Computed values

formula; functional; result
ScAl3N4 (010) (Cm) [wurtzite (11-20)] covered by ZrH2 (101) (I4/mmm); r²SCAN+rVV10; "shortest interfacial contact distance 2.05 Å; interfacial dipole energy 0.687 eV"
MoS2 (0001) (R3m) covered by Ru (0001) (P63/mmc); r²SCAN+rVV10; "shortest interfacial contact distance 2.37 Å; interfacial dipole energy 0.154 eV"
CrSi2 (10-10) (P6222) covered by Al (100) (Fm-3m); r²SCAN+rVV10; shortest interfacial contact distance 2.43 Å
ZnSnSb2 (101) (I-42d) covered by C (0001) (P63/mmc); r²SCAN+rVV10; "shortest interfacial contact distance 3.54 Å; interfacial dipole energy -0.180 eV"
HfSe3 (10-1) (P21/m) covered by TiSi (110) (Pnma), lattice match 2; r²SCAN+rVV10; "shortest interfacial contact distance 2.31 Å; interfacial dipole energy -0.966 eV"
CaF2 (111) (Fm-3m) covered by NbRh3 (100) (Pm-3m), lattice match 3; r²SCAN+rVV10; "shortest interfacial contact distance 2.12 Å; interfacial dipole energy 1.94 eV"
P63/mmc Ti2AlC(0001) on Im-3m Cr(111); r²SCAN+rVV10; shortest interfacial contact distance 2.48 Å
C (111) (Fd-3m) covered by RbNdS2 (0001) (R-3m); r²SCAN+rVV10; shortest interfacial contact distance 3.05 Å
HgCdTe2 (001) (P-4m2) [zincblende (100)] covered by ZrAl3 (001) (I4/mmm); r²SCAN+rVV10; "shortest interfacial contact distance 2.84 Å; interfacial dipole energy -0.0474 eV"
RbAlF4 (001) (P4/mbm) covered by ZrTe2 (0001) (P-3m1); r²SCAN+rVV10; "shortest interfacial contact distance 3.75 Å; interfacial dipole energy 0.297 eV"
RbH (100) (Fm-3m) covered by ErSb (100) (Fm-3m); r²SCAN+rVV10; "shortest interfacial contact distance 2.62 Å; interfacial dipole energy 3.61 eV"
CaF2 (110) (Fm-3m) covered by SrPd5 (0001) (P6/mmm); r²SCAN+rVV10; "shortest interfacial contact distance 2.43 Å; interfacial dipole energy 1.40 eV"
GdGaO3 (001) (Pnma) covered by Nb5Te4 (110) (I4/m); r²SCAN+rVV10; "shortest interfacial contact distance 1.96 Å; interfacial dipole energy -0.176 eV"
LaN (100) (Fm-3m) covered by Cr2AlC (0001) (P63/mmc); r²SCAN+rVV10; "shortest interfacial contact distance 1.84 Å; interfacial dipole energy 2.52 eV"
BaZrN2 (001) (P4/nmm) covered by V (110) (Im-3m), lattice match 2; r²SCAN+rVV10; "shortest interfacial contact distance 1.88 Å; interfacial dipole energy 3.75 eV"
KBrO3 (11-20) (R3m) covered by Ni2Si (001) (Pnma); r²SCAN+rVV10; "shortest interfacial contact distance 1.62 Å; interfacial dipole energy 0.408 eV"
Fm-3m CoSi2(110) on F-43m CdS(110); r²SCAN+rVV10; "shortest interfacial contact distance 2.30 Å; interfacial dipole energy 0.143 eV"
SmSF (001) (P4/nmm) covered by Pb (100) (Fm-3m); r²SCAN+rVV10; "shortest interfacial contact distance 3.05 Å; interfacial dipole energy -1.16 eV"
Pnna GeAsSe(001) on Ia-3 In2O3(100); r²SCAN+rVV10; shortest interfacial contact distance 1.80 Å
Si (111) (Fd-3m) covered by TlSbTe2 (0001) (R-3m); r²SCAN+rVV10; shortest interfacial contact distance 2.57 Å
SnF3 (100) (Fm-3m) covered by YSi2 (10-10) (P6/mmm), lattice match 2; r²SCAN+rVV10; "shortest interfacial contact distance 2.27 Å; interfacial dipole energy -0.448 eV"
P213 RhSi(100) on Cmcm MgTi2O5(001); r²SCAN+rVV10; "shortest interfacial contact distance 1.74 Å; interfacial dipole energy 2.25 eV"
Ag4SiO4 (110) (P42/n) covered by Cr3C (010) (Pnma); r²SCAN+rVV10; "shortest interfacial contact distance 1.85 Å; interfacial dipole energy 0.375 eV"
CdS (10-10) (P63mc) covered by MnSb (10-11) (P63/mmc); r²SCAN+rVV10; "shortest interfacial contact distance 2.38 Å; interfacial dipole energy -1.21 eV"